With DFT (r2SCAN), we obtain for BiPaO₄ (Pnna) an electronic permittivity of 4.73, a lowest optical vibration at Γ of -31 cm⁻¹ and a highest vibration at Γ, with the longitudinal shift of 774 cm⁻¹.

Calculations on ordered CuGa₀.₅Al₀.₅SeS (C2) with DFT (r2SCAN) yield an electronic permittivity of 7.33, a lowest optical vibration at Γ of 67 cm⁻¹, a highest vibration at Γ, with the longitudinal shift of 441 cm⁻¹ and a mean frequency of the polar vibrations of 235 cm⁻¹.

With DFT (r2SCAN), we obtain for tetragonal BaCu₂S₂ an electronic permittivity of 8.46.

With DFT (r2SCAN), we obtain for Rb₂LiLaF₆ (Fm3̄m) an electronic permittivity of 2.19, a lowest optical vibration at Γ of -29 cm⁻¹ and a highest vibration at Γ, with the longitudinal shift of 474 cm⁻¹.

Calculations on Zn(SeCN)₂ (P2₁2₁2₁) with DFT (r2SCAN) yield an electronic permittivity of 3.06, a lowest optical vibration at Γ of 27 cm⁻¹ and a highest vibration at Γ, with the longitudinal shift of 2203 cm⁻¹.

With DFT (r2SCAN), we obtain for LiZnVO₄ (Cmcm) an electronic permittivity of 4.03, a lowest optical vibration at Γ of 111 cm⁻¹, a highest vibration at Γ, with the longitudinal shift of 960 cm⁻¹, a lowest polar vibration of 142 cm⁻¹ and a static birefringence of 0.98.

With DFT (r2SCAN), we obtain for K₂CuAs (Cmcm) an electronic permittivity of 5.99.

Calculations on Sr2HfZrO6 (P21/m) with DFT (r2SCAN) yield an electronic permittivity of 4.16, a lowest optical vibration at Γ of 92 cm⁻¹, a highest vibration at Γ, with the longitudinal shift of 800 cm⁻¹ and a mean frequency of the polar vibrations of 168 cm⁻¹.

With DFT (r2SCAN), we obtain for KTlCl₂ (P4/mmm) an electronic permittivity of 3.60.

With DFT (r2SCAN), we obtain for Cd₂ZnTeO₆ (P2₁/c) an electronic permittivity of 4.47.

Calculations on Ca₃B₂N₄ (Cmce) with DFT (r2SCAN) yield an electronic permittivity of 3.96, a lowest optical vibration of 55 cm⁻¹, a highest vibration at Γ, with the longitudinal shift of 1825 cm⁻¹ and a polar coupling factor 1/ε∞ − 1/ε0 of 0.175.

With DFT (r2SCAN), we obtain for Ba₃Ga₂N₄ (Pnna) an electronic permittivity of 6.36, a lowest optical vibration at Γ of 27 cm⁻¹, a highest vibration at Γ, with the longitudinal shift of 611 cm⁻¹ and a mean frequency of the polar vibrations of 55 cm⁻¹.